DFT results

When t-phase ZrO2 (P42/nmc) doped with 3.12% Y (cation-site basis) and 1.56% Cl (anion-site basis) (no applied stress, one SQS realization with cell contents Zr31YO63Cl) is calculated with r²SCAN+rVV10, the effective coordination number of Y is 7.6, the mean bond length of Y is 2.309 Å, the effective coordination number of Zr is 6.4, the mean bond length of Zr is 2.145 Å, the effective coordination number of O is 3.2 and the mean bond length of O is 2.149 Å.

We ran r²SCAN+rVV10 on Y/Mo co-doped tetragonal HfO2 (P42/nmc) with 12.5% Y and 6.25% Mo on the cation sites (no applied stress, one SQS realization with cell contents Hf26Y4Mo2O64) (remark: the tetragonal cell is distorted, and is tetragonal only on average) and found that its effective coordination number of Y is 7.6, its mean bond length of Y is 2.305 Å, its effective coordination number of Hf is 6.7, its mean bond length of Hf is 2.141 Å, its effective coordination number of Mo is 4.5 and its mean bond length of Mo is 1.832 Å.

When monoclinic Hf0.5Zr0.5O2 of space group P21/c doped with Y at a 12.5% cation-site fraction and F at a 6.25% anion-site fraction (no applied stress, one SQS realization with cell contents Hf14Zr14Y4O60F4) is calculated with r²SCAN+rVV10, the effective coordination number of Y is 6.8, the mean bond length of Y is 2.251 Å, the effective coordination number of Hf is 6.7, the mean bond length of Hf is 2.130 Å, the effective coordination number of Zr is 6.7 and the mean bond length of Zr is 2.140 Å.

We ran r²SCAN+rVV10 on Y-substituted polar orthorhombic Hf0.5Zr0.5O2 with Y on 12.5% of cation sites and 3.12% of the O sites vacant to compensate it (film constrained in plane to the (111) net of the polar phase, biaxially strained by 0%, own lowest-energy orientation, alloy modeled by one Hf14Zr14Y4O62 SQS) and found that its effective coordination number of Y is 6.8, its mean bond length of Y is 2.288 Å, its effective coordination number of Hf is 6.5, its mean bond length of Hf is 2.122 Å, its effective coordination number of Zr is 6.6 and its mean bond length of Zr is 2.144 Å.